[transition-state theory on HSE06-D3(BJ)//r²SCAN+rVV10] bare a-HfO2, reaction [C4H9S]* + MoO2Cl2 → Cl* + [C4H9S]MoO2Cl at a full inhibitor layer of butanethiol (bound by BuSH → C4H9S* + H*; 0.8 per nm²), 10 Pa gas pressure, 1.19 nm² cell (remark: not checked against measurements; an unconfirmed saddle; in the adsorbed product the ligand only bridges to the surface; one patch of a glass that a learned potential made; with estimated vibrations): common logarithm of the rate coefficient for the reverse process (per second) at 400 °C = 8.0
[optB88-vdW//rev-vdW-DF2] reaction CH* → C* + H* on Mo/Si-terminated tetragonal MoSi2(110) (remark: not checked against measurements): reaction energy relative to isolated adsorbed species, without coadsorbate interactions = 0.86 eV
[RPBE] fluorite CoSi2 Σ11 (113)[1-10] STGB containing Mn substituted for Si, solute coverage of 1.07 nm⁻² (remark: not checked against measurements): E_seg (best site, relative to the matching site in bulk CoSi2, negative if bound) = -0.42 eV
[r²SCAN-D4/SMD//B3LYP-D4] HF-mediated Si–O bond cleavage of Si(OH)3-OH in water, 1 further explicit water, etchant at 1 mol/L, associative path (remark: this method missed its lab check): activation free energy at 25 °C (largest rise from the reactants or any earlier minimum) = 70.6 kJ/mol, log10 of the Eyring rate constant per bond (s⁻¹) at 25 °C and 1 M etchant = 0.4
[r²SCAN+rVV10] initially clean, siloxane-terminated α-quartz SiO2(0001) with 2.8 O/nm² replaced by F (2 F per O), reaction O(surface) + 2 HF(g) → 2 F(surface) + H2O(g), 1.44 nm² slab cell (remark: not checked against measurements; a rebuilt layer, which a real surface needn't reach): mean reaction energy between zero coverage and this coverage = -1.35 eV, mean energy change of the reaction on going from 1.4 nm⁻² to this coverage = -0.95 eV
[rev-vdW-DF2] NH2NH(a) → NHNH(a) + H(a) on the Ru(10-15) facet (remark: this method missed its lab check): intrinsic activation energy of the surface step, from the adsorbed reactant = 0.80 eV
[r2SCAN meta-GGA] amorphous 5:1:3 indium-gallium-zinc oxide, In atom (bonded to 6 O; 3.58 Å from the defect) at an O vacancy (charge 0; the missing O was bonded to 2 In, 1 Ga and 1 Zn; nearest metals Ga at 1.7 Å, Zn at 1.7 Å, In at 2.5 Å, In at 3.0 Å and Ga at 3.5 Å) (remark: such values missed their lab check, which had only other elements; a learned potential made the glass): ¹¹⁵In NMR quadrupolar coupling parameter C_Q = -279 MHz, quadrupolar asymmetry parameter η_Q = 0.42
[LAK on r²SCAN geometries] amorphous In-Ga-Zn oxide (In:Ga:Zn = 1:1:2), O atom (bonded to 1 In, 1 Ga and 2 Zn; 3.11 Å from the defect) at interstitial H (charge -1; as H on metal; nearest metals Ga at 1.6 Å, Ga at 2.4 Å, In at 2.4 Å, Zn at 2.5 Å and Zn at 3.2 Å) (remark: such values missed their lab check; a learned potential made the glass; usually not the lowest form at this charge): electric quadrupole coupling constant C_Q of the O-17 nucleus = 3.41 MHz
[transition-state theory on HSE06-D3(BJ)//r²SCAN+rVV10] hydroxylated m-ZrO2(-111) surface (4.5 bridging OH/nm²), reaction [C2H5O]* + HfCl4 → Cl* + [C2H5O]HfCl3 at a full inhibitor layer of ethanol (bound by EtOH + OH* → C2H5O* + H2O; 4.5 per nm²), less one molecule per cell,, 10 Pa gas pressure, 1.33 nm² cell (remark: not checked against measurements; no saddle was found; the products lie above the transition state; with estimated vibrations): log10 of the net rate per site in s⁻¹ at 150 °C, for this reaction in the absence of competing ones = -14.9, log10 of the net rate per site in s⁻¹ at 250 °C, for this reaction in the absence of competing ones = -8.3, log10 of the net rate per site in s⁻¹ at 350 °C, for this reaction in the absence of competing ones = -4.0
[harmonic transition-state theory on rev-vdW-DF2] the reaction CH3CH(CH3)NCHCHNH* → CH3CH(CH3)NCHCHN* + H* on Ni/Si-terminated NiSi(111) (remark: this method missed its lab check on barriers; the surface itself rearranges): base-10 logarithm of the forward reaction rate constant in s⁻¹ at 200 °C = 2.3, base-10 logarithm of the forward reaction rate constant in s⁻¹ at 300 °C = 4.4, base-10 logarithm of the forward reaction rate constant in s⁻¹ at 400 °C = 5.9
[r²SCAN+rVV10] one Ar atom on free-standing monolayer h-BN with a triangular nine-atom hole (six B and three N) whose 9 rim atoms each carry one H, in its physisorption well: out-of-plane distance from the sheet's midplane = 1.76 Å, in-plane offset d_∥ relative to the defect center = 1.02 Å, Bader effective charge of Ar = 0.00 e, minimum guest-to-sheet argon–hydrogen distance r_min = 2.87 Å, minimum guest-to-sheet argon–nitrogen distance r_min = 3.49 Å, maximal single-atom displacement in the host sheet = 0.04 Å
[ωB97M-V//ωB97X-D3(BJ)] gaseous AlHF2, name: difluorohydridoaluminium: ΔE_relax (cation, neutral geometry → cation geometry) = -1.17 eV